DFT results

rev-vdW-DF2 gives an isolated Pt atom adsorbed on the basal plane of single-layer 1T-SnS2 (remark: the same calculation in r2SCAN+rVV10 missed its lab check on metal adatoms) an adsorption energy relative to the free atom (negative = bound) of -5.057 eV.
r²SCAN gives an O atom (bonded to 1 In and 2 Ga; 2.78 Å from the defect) at an O vacancy holding two H (charge 0; as two H on metals; the missing O was bonded to 3 In and 1 Ga; nearest metals Ga at 1.9 Å, In at 2.3 Å, In at 2.4 Å, In at 2.8 Å and Zn at 3.3 Å) in amorphous InGaZnO4 of low density (5.53 g/cm³) (remark: not checked against measurements; a learned potential made the glass; includes a lasting rearrangement of the glass; with the core hole its sign may differ) an initial-state O 1s core-level binding energy shift relative to the O average in the defect-free film of 0.45 eV and a ΔE_B(O 1s, initial state) with respect to the same site in the defect-free cell of -0.15 eV.
ωB97X-D3(BJ) gives the exit-channel complex of the gas-phase Nb(CH3)3Cl2 + Zn(C2H5)2 → Nb(C2H5)(CH3)3Cl + Zn(C2H5)Cl ligand exchange (S = 0) a niobium–chlorine distance for the bond that the reaction cleaves of 2.61 Å, a MBO of the Nb–Cl bond that breaks in the reaction of 0.57, a zinc–carbon distance for the bond that the reaction cleaves of 2.97 Å, a MBO of the Zn–C bond that breaks in the reaction of 0.05, a Nb-C bond distance (bond that forms during the reaction) of 2.18 Å and a Nb-C Mayer bond order (bond formed by the reaction) of 1.00.
HSE06 gives iron replacing boron in cubic BAs in #216 (total magnetic moment 5 μB for q = 0 and 4 μB for q = -1) (remark: the spin is unsure; such barriers missed their lab check, and real ones can be far lower) a classical hole capture barrier at charge -1 from the configuration coordinate diagram of 1.44 eV and a nonradiative hole capture barrier in the Marcus approximation, charge state -1 before capture of 1.58 eV.
PBEsol at r2SCAN's lattice gives germanium replacing gallium next to magnesium replacing gallium in wurtzite GaN in #186 (q = 0, point group C1) a mean separation of the defect's magnesium atom from 4 neighbouring nitrogen atoms of 2.044 Å.
r2SCAN+rVV10//rev-vdW-DF2 gives CH3CH2OH(ad) → CH2CH2OH(ad) + H(ad) on Cp/Ir(111) (Cp precoverage 1.9 × 10¹⁴ cm⁻²) (1.61 nm² surface supercell) (remark: not checked against measurements; the layer has a lower arrangement that the search missed) an energy of reaction with all species adsorbed separately of -0.29 eV.
HSE06 predicts that Tc on Zn's site in wurtzite ZnO in P63mc (charge +1, spin 2, about Cs symmetry, nucleus: O with 3 Zn at 1.95 to 1.98 Å and 1 Tc at 2.19 Å, 2.19 Å from the atom with the most spin) has a smallest-magnitude principal value of the ¹⁷O hyperfine tensor of -17.5 MHz, a principal component of A(¹⁷O) with the second-largest magnitude of -20.1 MHz, a ¹⁷O HFC principal value A_ii (greatest in magnitude) of -25.4 MHz and a core contribution to the ¹⁷O Fermi contact term of 3.93 MHz.
r²SCAN gives an In atom (with a share of the trapped electrons; neighbours O at 2.08, 2.13, 2.13 and 2.32 Å; H at 2.36 Å; nearest metal Ga at 2.78 Å; 2.23 Å from the defect) at an O vacancy with one H 2.2 Å away (charge -1; as H on metal; the missing O was bonded to 3 In and 1 Ga; the metals nearest to the vacant site are Ga at 1.6 Å, In at 2.2 Å, In at 2.5 Å, In at 2.5 Å and Ga at 3.4 Å) in amorphous In-Ga-Zn-O (In:Ga:Zn = 2:1:2) (remark: a learned potential made the glass; it may ionize in a larger cell; metals trap two of the electrons, and in HSE06 such forms are almost never as stable as charge +1) an additional s electron count in the atom's sphere compared with its defect-free value of 0.04.
optB88-vdW//rev-vdW-DF2 gives Mo(CH2CHCH2)Cp(CO)2 adsorbed on Mo(321) precovered with 10.8 O per nm² (1.67 nm² surface supercell) (remark: the same calculation in rev-vdW-DF2 missed its lab check on clean surfaces; an adsorbed state may be short-lived; it may split as it lands; an adsorbate's ring lies on the surface, and has nearly left its metal; it binds differently on the clean surface) an E_ads − E_ads(clean surface), positive if weaker of 4.11 eV.
HSE06 ΔSCF on r2SCAN+rVV10 geometries gives a surface Ti atom (bonded to 5 O, and to N of the adsorbate; 1.2 Å below the adsorbate-free surface's top heavy atom; one of 2 alike) beside reacted Hf(NMe2)4 (split into C6H18HfN3 (on O and Ti) and C2H6N (on Ti)) on bare rutile TiO2(110) (coverage 0.87 per nm²) (remark: its lab check passed, but had no case like this; other products may be lower; less sure, as electrons probably drifted into a level that the hole pulls down; less sure for a transition metal in a compound) a ΔBE(Ti 2p3/2) vs. the substrate peak of 0.08 eV.
r2SCAN+rVV10 predicts that Ti/Au(111) (single adatom, B step, triangular microfacet) (remark: this method missed its lab check on metal adatoms; a lower site may have been missed; the adatom is metastable, as it's lower once it enters or rearranges the surface) has an adatom adsorption energy at the lower step edge, referenced to the isolated atom (negative if bound) of -4.770 eV.
ωB97M-V//ωB97X-D3(BJ) gives gaseous W(SiCl3)Br4 a ground-state spin multiplicity of 2.
ωB97M-V/SMD//B3LYP-D4 gives the aqueous cleavage of the Si-O bond of Si(OH)2F-OSiH3 (a cluster model of SiO2) by H3PO4 (4 further explicit waters, etchant at 1 mol/L, an alternative to the lowest path found, associative path) (remark: this method missed its lab check) a ΔG‡ at 25 °C (maximum rise in G from the reactants or any prior minimum) of 66.2 kJ mol⁻¹.
HSE06 on r2SCAN geometries gives an O atom (bonded to 2 In, 1 Ga and 1 Zn; 3.22 Å from the defect) at an O vacancy (charge +2; the missing O was bonded to 1 In, 2 Ga and 1 Zn; nearest metals Zn at 2.4 Å, Ga at 2.5 Å, In at 2.8 Å, Ga at 2.9 Å and Ga at 3.5 Å) in amorphous In-Ga-Zn-O (In:Ga:Zn = 3:2:1) (remark: such values missed their lab check; a learned potential made the glass) a ¹⁷O quadrupole coupling constant (C_Q) of -2.98 MHz.
PBEsol on HSE06 geometries predicts that tellurium replacing oxygen in monoclinic HfO2 in #14 (charge +1, spin 1/2, on the O site with 3 Hf at a mean 2.08 Å, about C1 symmetry, nucleus: Hf with 6 O at 2.02 to 2.29 Å and 1 Te at 2.68 Å, 2.68 Å from the atom with the most spin) (remark: this charge is never the stable one) has a Voronoi atomic spin population ρ of 0.098 electrons.
r²SCAN gives an H atom (neighbours Ga at 1.67 Å (which has 5 O), Zn at 1.75 Å (4 O); nearest O at 2.42 and 2.44 Å) at interstitial H (charge -1; as H on metal; nearest metals Ga at 1.7 Å, Zn at 1.8 Å, Ga at 2.2 Å, Zn at 3.0 Å and Ga at 3.1 Å) in gallium zinc oxide (amorphous, 2 Ga per 1 Zn) (remark: such values missed their lab check, which had only other elements; a learned potential made the glass; usually not the lowest form at this charge) a ²H quadrupolar coupling constant (C_Q) of 0.079 MHz and a η (EFG) of 0.24.
HSE06 gives zinc replacing hafnium in HfZrO4 in #7 (total magnetic moment 0 μB for q = 0 and 1 μB for q = -1) (remark: one charge is never the lowest (negative U); one vibration describes it poorly; such values missed their lab check) an effective phonon energy at charge 0, 0/-1 configuration coordinate of 72 meV and an effective phonon energy at charge -1, 0/-1 configuration coordinate of 32 meV.
transition-state theory on RPBE with r2SCAN+rVV10's prefactor gives Ru/Ag(111) (single adatom, B step, triangular microfacet) (remark: the same calculation in r2SCAN+rVV10 missed its lab check on barriers; the adatom is metastable, as it's lower once it enters or rearranges the surface) a jump rate per path parallel to the step at its foot, 25 °C of 410000 s⁻¹, a jump rate per path parallel to the step at its foot, 100 °C of 9.2e+06 s⁻¹, a jump rate per path parallel to the step at its foot, 250 °C of 3.2e+08 s⁻¹ and a jump rate per path parallel to the step at its foot, 400 °C of 2.3e+09 s⁻¹.
rev-vdW-DF2 gives an ordered monolayer of the carboxylic acid C7HF5O2 (R-COOH → RCOO* + ½ H2, R = pentafluorophenyl) on unfunctionalized NiAl(110) (grafting density 4.33 molecules/nm², 2 per simulation cell) (remark: this kind of calculation missed its lab check; such changes were mostly too negative) a Φ_coated − Φ_uncoated of -0.15 eV.
r2SCAN+rVV10 with HSE06 band edges predicts that a nickel interstitial in rocksalt PbS (remark: a lower state may be missing; this method missed its lab check on levels) has a 0–0 transition energy for electron capture starting from charge state +1 of 0.45 eV, a lattice relaxation energy for electron capture by the +1 charge state of 0.33 eV, a mean phonon energy ħω for electron capture at q = +1 of 15 meV and a classical nonradiative multiphonon (NMP) barrier for electron capture in charge state +1 of 0.01 eV.
harmonic transition-state theory on rev-vdW-DF2 gives the reaction ZrCp2Cl2* + AlH3* → ZrCp2Cl* + AlH3Cl* on Al-terminated D023-ZrAl3(110) (remark: this method missed its lab check on barriers) a 200 °C forward rate constant per site at unit coverages, log10(k/s⁻¹) of 5.9, a 300 °C forward rate constant per site at unit coverages, log10(k/s⁻¹) of 6.9, a 400 °C forward rate constant per site at unit coverages, log10(k/s⁻¹) of 7.6 and a log10 of the reverse rate constant in s⁻¹ at 300 °C, per site at unit coverages of 5.4.
B3LYP-D4/C-PCM with 12 explicit outer waters predicts that [Co(C2H5O7P2)(H2O)3]⁰(aq) (octahedral, quintet, ligand bound by 1 alcohol O and 2 phosphoryl O, protonated at phosphoryl O ×2; ligand, in any protonation state: 1-hydroxyethane-1,1-diphosphonate) (remark: a ligand is largely a radical, so the oxidation state is only formal) has an average cobalt–alcohol O bond length of 2.037 Å, a d_av(Co–O_phosphoryl) of 2.119 Å, a mean Co–O(water) bond distance of 2.098 Å, a total number of HBs donated to the outer solvating waters of 7 and a number of hydrogen bonds donated to the solute by outer-shell water molecules of 6.
RPBE on r2SCAN geometries predicts that diffusion of interstitial magnesium in ZrC in #225 (remark: not checked against measurements) has a migration energy for three-dimensional diffusion of 1.40 eV and a transition-state solution energy of Mg, highest saddle, vs. elemental bulk Mg of 8.28 eV.
PBEsol on HSE06 geometries gives technetium replacing indium in bixbyite In2O3 in #206 (charge +1, spin 3/2, on the In site with 6 O at a mean 2.18 Å, about S6 symmetry, nucleus: In with 6 O at 2.12 to 2.27 Å, 3.35 Å from the atom with the most spin, mean of 6 alike) an e²Qq/h of ¹¹⁵In of 140 MHz and a Voronoi atomic spin population ρ of 0.016 electrons.
DD-PBE0 on HSE06 geometries predicts that vanadium replacing silicon next to a hydrogen interstitial in 4H-SiC in #186 (4H polytype, charge -1, spin 1/2, on the hexagonal site of Si, about Cs symmetry, nucleus: C with 3 Si at 1.85 to 1.88 Å and 1 V at 1.97 Å, 1.97 Å from the atom with the most spin) (remark: a mean over unlike nuclei or directions) has an A_iso(¹³C) of -15.6 MHz, a ¹³C anisotropic hyperfine parameter b (A∥ = a + 2b) of -0.41 MHz and a Voronoi atomic spin population ρ of -0.023 electrons.
r2SCAN+rVV10 predicts that the etch step (*O)3Si(CH3) + HF(g) → (*O)2SiF(CH3) + *OH (HF breaking the Si-O back bond) on (101) face of α-cristobalite SiO2 carrying 4.9 Si-CH3 per nm² (1.63 nm² supercell) has a r(Si–F) (newly formed bond, product) of 1.62 Å and a r(O–H) (newly formed bond, product) of 0.96 Å.
DD-PBE0 predicts that a-In-Ti-O (In:Ti = 5:1) containing an H_i defect (N = 155 atoms, sample 4) (remark: a learned potential made the glass; not checked against measurements) has a charge transition level ε(+1/-1) below the CBM using the lowest-energy site of each charge state (-1 state restricted to the hydride) of -0.40 eV and an E_CBM − ε(+1/-1), each charge state in its own ground-state site of -0.19 eV.
RPBE gives Si diffusion along the Σ7 (321)[-111] symmetric tilt grain boundary in bcc W (remark: the same calculation in r2SCAN missed its lab check) a migration energy of the Si–vacancy pair on W sites along [-111] of 1.87 eV, a migration energy of the Si–vacancy pair on W sites along [1-45] of 2.84 eV, a Si interstitial/interstitialcy migration energy, [-111] direction of 0.36 eV and a Si interstitial/interstitialcy migration energy, [1-45] direction of 3.93 eV.
transition-state theory on rev-vdW-DF2//r2SCAN+rVV10 gives the etch step (*Ge)2(*GeH)GeH + HCl(g) → (*Ge)2GeHCl + *GeH2 (HCl breaking the Ge-Ge dimer bond) on (2×1) Ge(100) with one hydrogen atom chemisorbed on each atom of the surface dimers (1.28 nm² supercell) (remark: r2SCAN+rVV10 missed its lab check on barriers; a lower path may exist) a log10 of the forward rate constant (s⁻¹) at 25 °C, starting from the adsorbed reactant of -8.4 and a log10 of the forward rate constant (s⁻¹) at 250 °C, starting from the adsorbed reactant of 0.4.
rev-vdW-DF2 on r2SCAN+rVV10 geometries gives the reaction Y-O + NH3 → Y-NH2 + H-O of one molecule with one Y-O bond in amorphous phase of Y2O3 (minimum over the sampled bonds of this type) (remark: barely checked against measurements; a learned potential made the glass; probably about 0.2 eV too low, to judge by coupled cluster on molecules; the search is unsure in glasses with a metal; the attacked bond doesn't fully break) a TS energy (relative to the isolated molecule and bare glass) of -0.03 eV.
r2SCAN+rVV10 predicts that W in place of Ti at the coincidence-lattice heterointerface of C54 TiSi2(001) and a graphene bilayer (most stable site, one solute atom per 0.59 nm², matched at 1:4 surface cells, rotated by 0.1°, graphene strained by -2.8% and -3.4%, with a the shortest axis and c the longest) (remark: an idealized interface, with no sites tried inside the graphene) has a minimum W-Si distance from the solute of 2.54 Å, a minimum W-Ti distance from the solute of 3.15 Å, a Bader partial charge of the W impurity atom of 0.11 e and a W solute Voronoi volume of 13.6 Å3.
LAK on r2SCAN geometries gives an O atom (bonded to 1 In, 1 Ga and 2 Zn; 3.59 Å from the defect) at an O vacancy holding two H (charge +2; as one H on metal and a hydroxyl; the missing O was bonded to 1 In, 1 Ga and 1 Zn; nearest metals Zn at 1.9 Å, Ga at 2.1 Å, In at 2.9 Å, Ga at 3.3 Å and Ga at 3.3 Å) in amorphous In-Ga-Zn-O (In:Ga:Zn = 1:2:1) (remark: such values missed their lab check; a learned potential made the glass) a ¹⁷O quadrupole coupling constant (C_Q) of 1.84 MHz.